Sr2HfNbO6 (space group C2/m) by r2SCAN meta-GGA → net magnetization 0.00 μB/atom